First-principles data

Crystal, Space group, Case, Theory, Remark, Result
H12Si108 model of a-Si:H with 10% H, -, "one triplet O2 molecule, min.-energy site, 1 cell, d(center–nearest atom) = 2.39 Å in pristine glass, min. contact d(O···H) = 2.43 Å", r²SCAN+rVV10, "not checked against measurements; a learned potential made the glass; the search can miss sites where the gas takes an electron or reacts; for the intact gas, which may also react with the glass", "dissolution energy (referenced to the free gas, negative if favorable) -0.15 eV; zero-point energy (ZPE) contribution to the energy of solution 0.02 eV"
HfO2 (amorphous), -, "one Ar atom, min.-energy site, 1 cell, d(center–nearest atom) = 2.24 Å in pristine glass, min. contact d(Ar···O) = 2.58 Å", PBE0-D3(BJ) on r²SCAN+rVV10 geometries, not checked against measurements; a learned potential made the glass, "dissolution energy (referenced to the free gas, negative if favorable) 1.49 eV"
Nb2N (diniobium nitride), "P-31m, No. 162", "point defect Co_N, most favorable crystallographically distinct site", RPBE on r²SCAN geometries, not checked against measurements, dissolution energy of Co with bulk Co and N2 as reference states 4.84 eV
AlIr, "Pm-3m, No. 221", "V_Al–Cl complex, Cl coordination: 8 Ir + 6 Al, incl. E_f of the Al vacancy, μ_Cl from Cl2(g), μ_Al from elemental Al", r²SCAN+rVV10 on rescaled r²SCAN geometries, "not checked against measurements; the real crystal is probably full of vacancies, unlike this ideal one", solution energy E_sol excluding zero-point energy 5.76 eV; ZPE-corrected solution energy (ZPE from r2SCAN) 5.78 eV